Computed values

Ag2SnSe3 (Imm2) / MACE-MPA-0 (machine-learned potential) / volume: 28.7 Å³/atom
orthorhombic Ca2MgPd2 (Immm) / GGA-PBEsol (remark: without LO-TO splitting) / maximum zone-center phonon frequency (no LO-TO splitting): 289 cm⁻¹
trigonal BaCaAu2Ag2 (P-3m1) / HSE / formation energy per atom: -0.51 eV/atom
orthorhombic Al2ZrO5 (Cmcm), +1% biaxial strain in the (001) plane, other dimensions held / optB88-vdW / computed smallest direct gap: 4.920 eV